With r²SCAN, we obtain for substitutional antimony on the sulfur site (SbS) (next to 1 Cu and 3 Ti) in Cu2Ti3CrS8 (#166) (sublattice concentration 1/16) (remark: not the ground state; doubtful) a degree of spin polarisation around EF of 11.09 % and a M_tot per cell of 6.174 μB.

Calculations on Co2Pt3Mn4 (C2/m) with GGA-PBEsol yield a degree of spin polarisation around EF of 25.95 % and a maximum local spin moment of 3.017 μB.

Calculations on substitutional cadmium on the aluminum site (CdAl) in Sc2Co3Al (#166) (sublattice concentration 1/4) with v2-sregTM yield a degree of spin polarisation around EF of -34.01 %, a M_tot per cell of 13.51 μB and a maximum local spin moment of 1.330 μB.

Calculations on iron on a lattice site (FeSn) in gray tin (tin) (3.12% Fe doping) with BLYP (remark: doubtful) yield a degree of spin polarisation around EF of -14.70 % and a M_tot per cell of 4.447 μB.

Calculations on Hf5Fe4Al(101) surface (#123) (thickness t = 12.2 Å) with GGA-PBEsol (remark: doubtful) yield a degree of spin polarisation around EF of -1.93 %.

Calculations on substitutional iron on the rhodium site (FeRh) in NbRhCo2 (#123) (sublattice concentration 1/8) with vdW-DF-cx yield a degree of spin polarisation around EF of -5.10 %, a M_tot per cell of 2.893 μB and a maximum local spin moment of 1.626 μB.

Calculations on substitutional nickel on the cobalt site (NiCo) in ThCr2Si2-type LaCo2P2 (#139) (25% Ni doping) with r2SCAN+rVV10 (remark: doubtful: the average over energy may be far from the value at the Fermi level itself, and can even change the other way) yield a degree of spin polarisation around EF of 11.05 %.

Calculations on Gd substituting for W in W (Im-3m) (1 in 32) with PBEsol+U yield a degree of spin polarisation around EF of -1.97 %, a M_tot per cell of 6.988 μB and a maximum local spin moment of 6.911 μB.

With GGA-PBEsol, we obtain for Au substituting for Pt in Pt2Ni3Cu5 (P-6m2) (16.7% Au) (remark: doubtful) a degree of spin polarisation around EF of -12.42 % and a M_tot per cell of 1.249 μB.

Calculations on HfTiAu10Zn8 (#139) with r²SCAN yield a degree of spin polarisation around EF of 9.98 %.

Calculations on a thin (110)-oriented layer of MnAu8Cu2 (around 8 Å in thickness, indices relative to the ordered structure's axes, outermost Au exchanged for Hg) with r²SCAN (remark: doubtful) yield a degree of spin polarisation around EF of 16.56 %.

With HSE, we obtain for substitutional gold on the copper site (AuCu) in L21 CeCu2In (sublattice concentration 1/16) (remark: doubtful) a degree of spin polarisation around EF of -2.88 %, a M_tot per cell of 8.406 μB and a maximum local spin moment of 0.961 μB.